compound	symmetry	method	result
PuNCl	R-3m	r²SCAN+rVV10	nearest neighbours (Pu–N) 2.24 Å; nearest neighbours (Pu–Cl) 2.86 Å
FrMn2F6	Imma	r²SCAN+U	nearest neighbours (Mn–F) 1.91 Å; nearest neighbours (Fr–F) 3.13 Å
Sc<sub>3</sub>MnCo<sub>2</sub>	P4/mmm	DFT (r2SCAN)	nearest neighbours (Sc–Co) 2.68 Å; nearest neighbours (Sc–Mn) 2.98 Å
Ba6Ag2O	Pc	DFT (r2SCAN)	nearest neighbours (Ba–O) 2.69 Å; nearest neighbours (Ba–Ag) 3.39 Å
MnCo	P4/nmm	DFT (r2SCAN)	nearest neighbours (Co–Co) 2.42 Å; nearest neighbours (Mn–Co) 2.55 Å
Rh2NiSn	Fm-3m	DFT (r2SCAN)	nearest neighbours (Rh–Ni) 2.66 Å; nearest neighbours (Rh–Sn) 2.66 Å
La<sub>3</sub>PdGe<sub>3</sub>	Imm2	DFT (r2SCAN)	nearest neighbours (Pd–Ge) 2.44 Å; nearest neighbours (Ge–Ge) 2.65 Å; nearest neighbours (La–Pd) 3.12 Å; nearest neighbours (La–Ge) 3.16 Å
BaLa<sub>2</sub>Ru	Pmmn	DFT (r2SCAN)	nearest neighbours (La–Ru) 2.63 Å; nearest neighbours (Ba–La) 4.10 Å
Li<sub>2</sub>CoFeO<sub>4</sub>	Imma	r²SCAN+U	nearest neighbours (Co–O) 1.95 Å; nearest neighbours (Fe–O) 2.02 Å; nearest neighbours (Li–O) 2.07 Å
La<sub>4</sub>SnSi<sub>3</sub>	Cm	DFT (r2SCAN)	nearest neighbours (Si–Si) 2.50 Å; nearest neighbours (Sn–Si) 2.71 Å; nearest neighbours (La–Si) 3.10 Å
KMnH<sub>2</sub>Cl<sub>8</sub>	P-1	r²SCAN+U+rVV10	nearest neighbours (H–Cl) 1.29 Å; nearest neighbours (Mn–Cl) 2.26 Å; nearest neighbours (K–Cl) 3.12 Å
Ba<sub>5</sub>NbN<sub>4</sub>F<sub>2</sub>	Amm2	DFT (r2SCAN)	nearest neighbours (Nb–N) 1.96 Å; nearest neighbours (Ba–N) 2.60 Å; nearest neighbours (Ba–F) 2.74 Å
Ca<sub>8</sub>ZnIn<sub>2</sub>	Immm	DFT (r2SCAN)	nearest neighbours (Ca–Ca) 3.20 Å; nearest neighbours (Ca–In) 3.34 Å; nearest neighbours (Ca–Zn) 3.37 Å
K<sub>6</sub>I<sub>2</sub>Br<sub>3</sub>	C2/m	r²SCAN+rVV10	nearest neighbours (K–Br) 3.28 Å; nearest neighbours (K–I) 3.46 Å
Li<sub>2</sub>NbO<sub>3</sub>	P-1	DFT (r2SCAN)	nearest neighbours (Nb–O) 1.93 Å; nearest neighbours (Li–O) 1.99 Å
CrH<sub>2</sub>Br<sub>6</sub>	C2/c	r²SCAN+U+rVV10	nearest neighbours (H–Br) 1.44 Å; nearest neighbours (Cr–Br) 2.48 Å